Simulation summary

| crystal | case | theory | remark | result |
|---|---|---|---|---|
| formation of [Mn(NH$_2$OH)$_2$(H$_2$O)$_4$]²⁺ from [Mn(NH$_2$OH)(H$_2$O)$_5$]²⁺ and NH$_2$OH in aqueous solution with release of H$_2$O | ligand, in any protonation state: hydroxylamine | PBE0-D3(BJ)/SMD//B3LYP-D4 with no outer waters | the same calculation in ωB97M-V/SMD missed its lab check; the method's mean absolute error on like measurements is 8.8 log units | log10 of the binding constant at 25 °C 2.4 |
| reaction [Cu(H$_2$O)$_6$]²⁺ + H$_2$NSO$_3$⁻ ⇌ [Cu(H$_2$NSO$_3$)(H$_2$O)$_5$]⁺ + H$_2$O in aqueous solution | ligand, in any protonation state: sulfamate | ωB97M-V/C-PCM//B3LYP-D4 with no outer waters | the same calculation in ωB97M-V/SMD missed its lab check | log10 of the binding constant at 25 °C 6.5 |
| reaction [Fe(H$_2$O)$_6$]²⁺ + NO$_3$⁻ ⇌ [Fe(NO$_3$)(H$_2$O)$_5$]⁺ + H$_2$O in aqueous solution | ligand, in any protonation state: nitrate | r2SCAN-D4/SMD//B3LYP-D4 with 12 explicit outer waters | the same calculation in ωB97M-V/SMD missed its lab check; the method's mean absolute error on like measurements is 1.9 log units | log10 of the binding constant at 25 °C -0.8 |
| formation of [Zn(NH$_3$)$_2$(H$_2$O)$_4$]²⁺ from [Zn(NH$_3$)(H$_2$O)$_5$]²⁺ and NH$_3$ in aqueous solution with release of H$_2$O | - | PBE0-D3(BJ)/SMD//B3LYP-D4 with no outer waters | the same calculation in ωB97M-V/SMD missed its lab check; the method's mean absolute error on like measurements is 8.8 log units | log10 of the binding constant at 25 °C 4.7 |
| reaction [In(H$_2$O)$_6$]³⁺ + C$_6$H$_4$N$_3$⁻ ⇌ [In(C$_6$H$_4$N$_3$)(H$_2$O)$_5$]²⁺ + H$_2$O in aqueous solution | ligand, in any protonation state: benzotriazole | PBE0-D3(BJ)/SMD//B3LYP-D4 with 12 explicit outer waters | the same calculation in ωB97M-V/SMD missed its lab check; the method's mean absolute error on like measurements is 2.2 log units | log10 of the binding constant at 25 °C 3.5 |
| complex formation in water (HO$_2$⁻ + [Y(H$_2$O)$_8$]³⁺ ⇌ [Y(HO$_2$)(H$_2$O)$_6$]²⁺ + 2 H$_2$O) | ligand, in any protonation state: peroxide | r2SCAN-D4/SMD//B3LYP-D4 with no outer waters | the same calculation in ωB97M-V/SMD missed its lab check; the method's mean absolute error on like measurements is 8.8 log units | log10 of the binding constant at 25 °C 15.3 |
| [In(NH$_3$)$_3$(H$_2$O)$_3$]³⁺(aq) + NH$_3$(aq) ⇌ [In(NH$_3$)$_4$(H$_2$O)$_2$]³⁺(aq) + H$_2$O | - | r2SCAN-D4/SMD//B3LYP-D4 with 12 explicit outer waters | the same calculation in ωB97M-V/SMD missed its lab check; the method's mean absolute error on like measurements is 1.9 log units | log10 of the binding constant at 25 °C 3.5 |
| formation of [Ni(NH$_2$OH)$_2$(H$_2$O)$_4$]²⁺ from [Ni(NH$_2$OH)(H$_2$O)$_5$]²⁺ and NH$_2$OH in aqueous solution with release of H$_2$O | ligand, in any protonation state: hydroxylamine | r2SCAN-D4/SMD//B3LYP-D4 with no outer waters | the same calculation in ωB97M-V/SMD missed its lab check; the method's mean absolute error on like measurements is 8.8 log units | log10 of the binding constant at 25 °C 3.2 |
| the aqueous equilibrium [Co(H2O)6]²⁺ + C3H10N2 ⇌ [Co(C3H10N2)(H2O)4]²⁺ + 2 H2O | ligand, in any protonation state: 1,3-diaminopropane | ωB97M-V/SMD//B3LYP-D4 with 12 explicit outer waters | this method missed its lab check; the method's mean absolute error on like measurements is 1.8 log units | log10 of the binding constant at 25 °C 9.1; standard Gibbs energy of reaction at 25 °C -51.8 kJ/mol |
| reaction [GaCl$_2$(H$_2$O)$_4$]⁺ + Cl⁻ ⇌ [GaCl$_3$(H$_2$O)] + 3 H$_2$O in aqueous solution | - | ωB97M-V/SMD//B3LYP-D4 with 12 explicit outer waters | this method missed its lab check; the method's mean absolute error on like measurements is 1.8 log units | log10 of the binding constant at 25 °C -3.1; standard Gibbs energy of reaction at 25 °C 17.4 kJ/mol |
| ligand exchange [Pb(H$_2$O)$_6$]²⁺ + C$_2$H$_6$O$_7$P$_2$²⁻ ⇄ [Pb(C$_2$H$_6$O$_7$P$_2$)(H$_2$O)$_3$]⁰ + 3 H$_2$O in aqueous medium | ligand, in any protonation state: 1-hydroxyethane-1,1-diphosphonate | LC-ωPBE-D3(BJ)/SMD//B3LYP-D4 with no outer waters | the same calculation in ωB97M-V/SMD missed its lab check; the method's mean absolute error on like measurements is 8.8 log units | log10 of the binding constant at 25 °C 15.7 |
| the aqueous equilibrium [Au(H2O)2]⁺ + NH3 ⇌ [Au(NH3)(H2O)]⁺ + H2O | - | ωB97M-V/SMD//B3LYP-D4 with no outer waters | this method missed its lab check; the method's mean absolute error on like measurements is 8.1 log units | log10 of the binding constant at 25 °C 15.0; standard Gibbs energy of reaction at 25 °C -85.8 kJ/mol |